First-principles data

According to r2SCAN+rVV10, O-deficient, Al-doped monoclinic Hf0.5Zr0.5O2 (P21/c), 12.5% of cation sites holding Al and 3.12% of O sites empty for charge neutrality (polar-phase (111) in-plane lattice, ε∥ = 0%, this phase in its lowest-energy epitaxial orientation, single quasirandom Hf14Zr14Al4O62 supercell) (remark: the monoclinic phase is strongly distorted) has a density of 7.355 g/cm³ and an effective polar phonon frequency of 301 cm-1.
At the r2SCAN+rVV10 level, monoclinic (P21/c) HfO2 with Sc on 6.25% of the cation sites and compensating vacancies on 1.56% of the O sites (clamped to the polar phase's (001) plane at -3% biaxial strain, in its own lowest orientation, one quasi-random Hf30Sc2O63 cell) shows a density of 10.187 g/cm³ and an effective polar phonon frequency of 371 cm-1.
At the r2SCAN+rVV10 level, polar orthorhombic ZrO2 (space group 29) with cation-site Sr at 9.38% and compensating O vacancies on 4.69% of the O sublattice (fully relaxed Zr29Sr3O61 supercell, one special quasi-random structure) shows a density of 5.776 g/cm³ and an effective polar phonon frequency of 273 cm-1.
According to r2SCAN+rVV10, P42/nmc tetragonal Hf0.5Zr0.5O2, Y on 12.5% of cation sites, compensating O vacancies on 3.12% of O sites (polar-phase (001) in-plane lattice, ε∥ = 0%, this phase in its lowest-energy epitaxial orientation, single quasirandom Hf14Zr14Y4O62 supercell) (remark: the tetragonal cell is distorted, and is tetragonal only on average) has a density of 7.793 g/cm³ and an effective polar phonon frequency of 258 cm-1.
According to GGA-PBEsol, random substitution of tantalum by silicon in tantalum heminitride (P-3m1) (concentration 18% on the tantalum sublattice, 12.1 per 100 sites overall) (remark: the lattice partly rebuilt itself on relaxing; a cell changed shape, which a film might not allow) has a density of 13.6 g/cm³ and a volume change from the perfect crystal with as many sites (uncertain by 0.5 points or more) of -1.3 %.
At the r2SCAN+rVV10 level, AlN (wurtzite), Gd content 8.33% of cation sites ((0001) film, -1% biaxial strain, one Al44Gd4N48 SQS) shows a density of 3.985 g/cm³, an effective polar phonon frequency (perpendicular to c) of 646 cm-1 and an effective polar phonon frequency (along c) of 580 cm-1.
At the rev-vdW-DF2 level, solid Zn(C14H24N)(Et) (C14H24N has SMILES Cc1c(C)c(C)[c-](CCCN(C)C)c1C) (molecular crystal, space group Pna21, 4 formula units per primitive cell) shows a density of 1.251 g/cm³, a shortest lattice constant of 10.475 Å, a middle lattice constant of 12.156 Å and a longest lattice constant of 12.544 Å.
At the r2SCAN+rVV10 level, P21/c-phase HfO2 doped with phosphorus (12.5% of cation sites), charge-balanced by cation vacancies (3.12% of cation sites) (fully relaxed Hf27P4O64 supercell, one special quasi-random structure) shows a density of 9.019 g/cm³ and an effective polar phonon frequency of 340 cm-1.
According to GGA-PBEsol, chemical (antisite) disorder in tungsten silicide (I4/mmm) (degree of long-range order η = 0.90, 1 for perfect order, 0 for a random alloy) has a density of 9.80 g/cm³ and a volume change from the perfect crystal with as many sites (uncertain by 0.5 points or more) of 1.5 %.
According to r2SCAN+rVV10, wurtzite Al0.75Sc0.25N with O on 12.5% of the anion sites and compensating vacancies on 4.17% of the cation sites (stress-free, one quasi-random Al34Sc12N42O6 cell) has a density of 3.301 g/cm³, an effective polar phonon frequency (perpendicular to c) of 615 cm-1 and an effective polar phonon frequency (along c) of 500 cm-1.
At the GGA-PBEsol level, random substitution of tantalum by silicon in tantalum(IV) carbide (Fm-3m) (concentration 24% on the tantalum sublattice, 12.0 per 100 sites overall) shows a density of 12.4 g/cm³ and a volume change from the perfect crystal with as many sites (uncertain by 0.5 points or more) of -4.3 %.
At the GGA-PBEsol level, a random distribution of interstitial oxygen in platinum monosilicide (Pnma) (defect-to-lattice-site ratio 12.0:100) (remark: the perfect host distorts too; the lattice partly rebuilt itself on relaxing; a cell changed shape, which a film might not allow; not fully relaxed) shows a density of 11.4 g/cm³ and a volume change from the perfect crystal with as many sites (uncertain by 0.5 points or more) of 10.7 %.
According to r2SCAN+rVV10, O-deficient, Fe-doped monoclinic Hf0.5Zr0.5O2 (P21/c), 6.25% of cation sites holding Fe and 1.56% of O sites empty for charge neutrality (fully relaxed Hf15Zr15Fe2O63 supercell, one special quasi-random structure) has a density of 7.774 g/cm³ and an effective polar phonon frequency of 344 cm-1.
According to r2SCAN+rVV10, 6.25% Ce-substituted monoclinic ZrO2, P21/c, with dopant layers occupying successive neighbouring cation planes perpendicular to c of the polar phase (supercell of Zr30Ce2O64, σij = 0 for all components) has a density of 5.906 g/cm³ and an effective polar phonon frequency of 340 cm-1.
According to r2SCAN+rVV10, polar orthorhombic Hf0.5Zr0.5O2 whose cation sites are 3.12% Gd and 3.12% Sc, with 1.56% of the O sites vacant to compensate (fully relaxed Hf15Zr15GdScO63 supercell, one special quasi-random structure) has a density of 8.097 g/cm³ and an effective polar phonon frequency of 301 cm-1.
At the GGA-PBEsol level, chemical (antisite) disorder in Al5W (P6322) (degree of long-range order η = 0.74, 1 for perfect order, 0 for a random alloy) shows a density of 5.76 g/cm³ and a volume change from the perfect crystal with as many sites (uncertain by 0.5 points or more) of 1.3 %.
According to GGA-PBEsol, random substitution of aluminum by phosphorus in aluminium (Fm-3m) (defect-to-lattice-site ratio 12.0:100) has a density of 2.82 g/cm³ and a volume change from the perfect crystal with as many sites (uncertain by 0.5 points or more) of -0.3 %.
According to r2SCAN+rVV10, tetragonal (P42/nmc) HfO2 with Nb on 6.25% of the cation sites and N on 3.12% of the anion sites (stress-free, one quasi-random Hf30Nb2O62N2 cell) has a density of 10.284 g/cm³.
According to r2SCAN+rVV10, polar orthorhombic HfO2 (space group 29) with cation-site Y at 6.25% and compensating O vacancies on 1.56% of the O sublattice ((001) film, -3% biaxial strain, one Hf30Y2O63 SQS) has a density of 10.552 g/cm³ and an effective polar phonon frequency of 329 cm-1.
At the r2SCAN+rVV10 level, wurtzite GaN with 12.5% Be and 12.5% Hf on the cation sublattice (fully relaxed Ga36Be6Hf6N48 supercell, one special quasi-random structure) shows a density of 6.605 g/cm³, an effective polar phonon frequency (perpendicular to c) of 538 cm-1 and an effective polar phonon frequency (along c) of 460 cm-1.
According to r2SCAN+rVV10, P42/nmc tetragonal Hf0.75Zr0.25O2, Ga on 6.25% of cation sites, compensating O vacancies on 1.56% of O sites (fully relaxed Hf23Zr7Ga2O63 supercell, one special quasi-random structure) (remark: the tetragonal cell is distorted, and is tetragonal only on average) has a density of 9.240 g/cm³.
According to r2SCAN+rVV10, wurtzite AlN with 16.7% Ca and 16.7% Ge on the cation sublattice (fully relaxed Al32Ca8Ge8N48 supercell, one special quasi-random structure) has a density of 3.670 g/cm³, an effective polar phonon frequency (perpendicular to c) of 575 cm-1 and an effective polar phonon frequency (along c) of 531 cm-1.
At the r2SCAN+rVV10 level, monoclinic (P21/c) Hf0.5Zr0.5O2 with Y on 6.25% of the cation sites and Ta on 6.25% of the cation sites (clamped to the polar phase's (001) plane at +2% biaxial strain, in its own lowest orientation, one quasi-random Hf14Zr14Y2Ta2O64 cell) shows a density of 7.913 g/cm³ and an effective polar phonon frequency of 341 cm-1.
According to r2SCAN+rVV10, monoclinic (P21/c) Hf0.5Zr0.5O2 with Si on 6.25% of the cation sites (clamped to the polar phase's (001) plane at +2% biaxial strain, in its own lowest orientation, one quasi-random Hf15Zr15Si2O64 cell) has a density of 7.640 g/cm³ and an effective polar phonon frequency of 348 cm-1.